First-principles data

Within r2SCAN+rVV10, tetragonal SrTiN<sub>2</sub> (001) on top of cubic Si (100), coincidence cell 2 is found to have a minimum atom–atom distance between film and substrate of 1.75 angstrom and an interface dipole potential of -2.49 eV. orthorhombic CrB (010) on top of tetragonal InGaP<sub>2</sub> (100) [zincblende (110)] was studied in r2SCAN+rVV10, where its minimum atom–atom distance between film and substrate equals 2.15 angstrom and its interface dipole potential equals -0.249 eV. tetragonal InGaAs<sub>2</sub> (100) [zincblende (110)] on top of SiO<sub>2</sub> (100) [I-42d] was studied in r2SCAN+rVV10, where its minimum atom–atom distance between film and substrate equals 1.86 angstrom. hexagonal Zr (10-11) on top of orthorhombic Ca<sub>3</sub>SiO (110) was studied in r2SCAN+rVV10, where its minimum atom–atom distance between film and substrate equals 2.81 angstrom and its interface dipole potential equals 0.878 eV. Within r2SCAN+rVV10, cubic TiN (100) on top of cubic HfO<sub>2</sub> (111) is found to have a minimum atom–atom distance between film and substrate of 1.97 angstrom and an interface dipole potential of -0.175 eV. W (110) [Im-3m] on top of orthorhombic SiSe<sub>2</sub> (110) was studied in r2SCAN+rVV10, where its minimum atom–atom distance between film and substrate equals 2.43 angstrom and its interface dipole potential equals 0.684 eV. Within r2SCAN+rVV10, cubic Al (110) on top of rhombohedral TlBiTe<sub>2</sub> (01-12), coincidence cell 3 is found to have a minimum atom–atom distance between film and substrate of 2.65 angstrom and an interface dipole potential of -0.150 eV. tetragonal TaO<sub>2</sub> (100) on top of rhombohedral ZnTiO<sub>3</sub> (0001) was studied in r2SCAN+rVV10, where its minimum atom–atom distance between film and substrate equals 1.95 angstrom and its interface dipole potential equals 0.824 eV.